Calculated properties

RbSbTe2 (R3m) by DFT (LDA) -> calculated widest gap near the Fermi level 0.591 eV, calculated gap between filled and empty levels 0.591 eV